Computed values

When one C atom on free-standing monolayer h-BN with a four-atom hole (one B and its three neighbours) (where the atom lands) is calculated with HSE06-D3(BJ) on r2SCAN+rVV10 geometries (remark: bonds of the sheet break open), the net spin magnetic moment μ_s is 2 μ_B and the theoretical E_g at Γ (68-atom periodic sheet) is 2.86 eV.

We ran r2SCAN on r2SCAN+rVV10 geometries on reacted MoCl5 (split into Cl3Mo (on Si and Ti) and 2 × Cl (on Ti)) on bare C54-phase TiSi2(001) (at a coverage of 0.64/nm²) (remark: the thin slab distorts; the surface is metastable, as it has a lower form; may be in another magnetic state; other products may be lower) and found that its WF after adsorption is 5.13 eV.